r2SCAN+rVV10 run on wz-GaN:Ca,Nb with 33.3% Ca and 16.7% Nb as percentages of all cation sites, stress-free, one quasi-random Ga24Ca16Nb8N48 cell finished: mean bond length around Ca = 2.300 angstrom
r2SCAN+rVV10 run on Ca-site co-substituted CaTiO₃ perovskite (1 La + 1 Li, 8-f.u. cell), lowest arrangement found, stress-free, space group Pm (remark: not checked against measurements) finished: mean bond distance around Ca = 2.472 angstrom, shortest Ca bond length = 2.310 angstrom, effective number of nearest neighbors around Ca = 7.8, maximum displacement d_max of Ca from its ideal site = 0.32 angstrom, mean bond distance around La = 2.510 angstrom, shortest La bond length = 2.391 angstrom